Calculated properties

r2SCAN+rVV10 run on C₆H₂₀N₂S₆ in P2/c finished: shortest H–N bond length = 1.07 angstrom, shortest C–H bond length = 1.09 angstrom, shortest S–S bond length = 2.04 angstrom